Calculated properties

RPBE predicts that the (01-11) surface of Lu2CoGa3 [P-3m1] has a DFT-RPBE adsorption energy E_ads of O of -1.82 eV, an adsorption energy of CO calculated with the RPBE functional of -1.84 eV and a difference in adsorption energy (O minus CO) calculated with the RPBE functional of 0.02 eV.
r2SCAN predicts that a (201)-oriented surface of NbO₄Ru [C2/m] (slab: large) has an energy of fluorine adsorption with the regularized-restored SCAN (r²SCAN) functional of -0.75 eV.